Calculated properties

compound & symmetry & system & method & result \\
\hline
Ni5Pt3Pd6Al2 & C2, no. 5 & - & EAM (force field) & speed of sound (shear waves, polycrystal) 2.136 km/s; Debye temperature Θ_D from the average sound velocity 299.2 K \\
PtTe2 & P63mc & sheet, 1 layer & r2SCAN+rVV10 & EA 4.1 eV \\
MnCr2TiSe6 & R3, no. 146 & point defect Sn_{Cr} (site 1 of 2), 1 in every 6 substituted & r²SCAN & ΔE_sub 1.4 eV \\
ScPd9Ag2 & P4/mmm, no. 123 & point defect Ag_{Pd}^0 (site 1 of 4), 24-atom cell, chemical potentials of the pure elements & r²SCAN & formation energy E_f 0.5 eV \\